We ran ωB97M-V/C-PCM//B3LYP-D4 with no outer waters on the aqueous equilibrium [VO(H2O)5]²⁺ + C6H5O7³⁻ ⇌ [VO(C6H5O7)(H2O)2]⁻ + 3 H2O (ligand, in any protonation state: citrate) (remark: the same calculation in ωB97M-V/SMD missed its lab check) and found that its log10 of the association constant at 25 °C is 45.0.